First-principles data

CdPb₂S₃ (Immm, no. 71) by HSE06 hybrid DFT → volume 24.5 Å³/atom
TiTeSe₄ (C2/m, no. 12) by r2SCAN+D3(BJ) → volume 25.0 Å³/atom
MgCdZnSe3 (Cm) by r2SCAN meta-GGA → mean electronic relative permittivity 5.572, long-wavelength refractive index (mean over directions) 2.361
CoTaSi (Cmcm, no. 63) by MACE-MPA-0 (machine-learned potential) → lowest optical phonon at the zone centre (negative if imaginary) 109.4 cm⁻¹
NiCo₂Ru₂ (P2/m, no. 10), (001) biaxial strain, ε = -2% by CHGNet 0.3.0 (machine-learned potential) → volume 12.1 Å³/atom
Ga₂CuCaGe (I4mm, no. 107) by r2SCAN+rVV10 → density of states within about 0.2 eV of the Fermi level 0.201 states/eV per atom
InY₂RbS₄ (P6̄m2, no. 187), under biaxial strain of +2% in the (112̄0) plane, other dimensions fixed by optB88-vdW → energy relative to the unstrained cell 6.659 meV/atom, mean in-plane stress, positive in tension 2.040 GPa
CdMgS₂ (R3̄m, no. 166) by N12 → formation energy -0.64 eV/atom
BaZn2SiGe (Imm2) by MS2 → density of states within about 0.2 eV of the Fermi level 0.248 states/eV per atom
Nb₂Hf₂CN₃ (Pmm2, no. 25) by rVV10 → density of states within about 0.2 eV of the Fermi level 0.333 states/eV per atom
MoY₆O₁₂ (R3̄, no. 148), +3% axial strain along [112̄0] at fixed cross-section by r2SCAN+D3(BJ) → mean electronic relative permittivity 4.434, long-wavelength refractive index (mean over directions) 2.106
Nb₂ReS₂Se₄ (P3m1, no. 156) by DFT-LDA → density of states within about 0.2 eV of the Fermi level 0.750 states/eV per atom, largest spin moment on one atom 0.000 μB
B20 RuGe (P2₁3, no. 198) by SevenNet-0 (machine-learned potential) → lowest optical phonon at the zone centre (negative if imaginary) 65.03 cm⁻¹
RhNbGe (F4̄3m, no. 216) by WC → formation energy -0.59 eV/atom
Cu₂RhMg (I4̄m2, no. 119) by DFT (PBEsol) → bulk modulus 143 GPa
Mn₃Al₂Hf (P4/mmm, no. 123) by PET-OMat-S (machine-learned potential) (remark: doubtful: it relaxed to a cell whose proportions differ from the given one's by over 8%) → formation energy -0.23 eV/atom
Zn₃Cd₂SSe₄ (R3m, no. 160), (112̄0) biaxial strain, ε = -4.5% by Stillinger-Weber (force field) → energy relative to the unstrained cell 39.88 meV/atom, mean in-plane stress, positive in tension -6.224 GPa
CdZnC₂N₄ (R3̄m, no. 166), superlattice with a 1 + 1 repeat by DFT (PBEsol) → mean electronic relative permittivity 4.766, long-wavelength refractive index (mean over directions) 2.183, birefringence (extraordinary less ordinary index) 0.798
WIr (Cmmm) by HISS+SOC → density of states within about 0.2 eV of the Fermi level 0.575 states/eV per atom, mean Fermi velocity 4.254 10⁵ m/s
Zn₃Cd₃MgSe₇ (R3m, no. 160) by PET-OMat-S (machine-learned potential) → bulk modulus 48 GPa
wurtzite magnesium selenide (P6₃mc, no. 186), uniaxial strain ∥ [11̄00]: +0.75% by ωB97X → calculated band gap 8.00 eV; vs measured: unstrained MgSe (zinc blende, F-43m): band gap 4.05 eV (300 K)
Pd₅Hf (Cmmm, no. 65) by r2SCAN meta-GGA → volume 15.6 Å³/atom
Ag₂IrPd₅ (P2/m, no. 10) by r2SCAN meta-GGA → density 12.77 g/cm³, mean distance to the nearest neighbour 2.744 Å, lattice constant a 4.812 Å, lattice constant b 2.781 Å, lattice constant c 9.272 Å, β of the conventional cell 99.94 °
ZnTi₄C₂P (P6̄m2, no. 187) by r2SCAN meta-GGA → formation energy -0.89 eV/atom
HgPb3S4 (P-43m) by DFT-LDA (remark: doubtful: the cell and its end members may not have kept one structure) → energy of mixing from HgS and PbS in the F-43m structure 26.33 meV/atom
AuNCO (Cmcm, no. 63) by rVV10 (remark: without LO-TO splitting) → highest zone-center phonon frequency 2146 cm-1
RbScF2Cl2 (P4/mmm) by r2SCAN+D3(BJ) → static dielectric constant 6.9
Ti3InN (Pm-3m), +4.5% uniaxial strain along [001] by r2SCAN meta-GGA → uniaxial stress, positive in tension 1.678 GPa
SbScS₂Te (Cm, no. 8) by r2SCAN+D3(BJ) → mean distance from S to its 3 nearest neighbours 2.594 Å
BeMgGe₂P₄ (I4̄, no. 82), under biaxial strain of -3.6% in the (001) plane, other dimensions fixed by r2SCANh → calculated smallest direct gap 1.993 eV, energy relative to the unstrained cell 31.55 meV/atom, mean in-plane stress, positive in tension -7.721 GPa
Al4P3As (P3m1) by PBEsol+D3(BJ) → mean electron effective mass 0.33 m_e
TiMo₂S₅Se (Cm, no. 8) by rVV10 → density of states within about 0.2 eV of the Fermi level 0.319 states/eV per atom, shear modulus (Hill average) 28.10 GPa, Young's modulus (Hill average) 70.34 GPa, Poisson's ratio (Hill average) 0.252